r2SCAN gives the (010) facet of β-YF3-type gadolinium(III) fluoride (7.0 Å thin film) a maximum spin magnetic moment on a single atom of 6.928 μB.

HISS predicts that the (11-20) facet of BaOsF6 (R-3, No. 148) (11.2 Å thin film) has a maximum spin magnetic moment on a single atom of 1.267 μB.

LDA predicts that an atomically thin sheet of chromium selenide bromide (CrSeBr) (Pmmn, No. 59) (1-layer slab) has a maximum spin magnetic moment on a single atom of 2.715 μB, a magnetocrystalline anisotropy energy E_MCA (positive favors an easy axis) of -0.061 meV/atom, a magnetocrystalline anisotropy energy per unit film area (positive for an easy axis) of -0.339 mJ/m² and an atomic orbital magnetic moment (most magnetic element) of -0.001 μB.

HISS gives the (10-10) facet of MnHfF6 (R-3, No. 148) (8.3 Å thin film) a maximum spin magnetic moment on a single atom of 4.469 μB.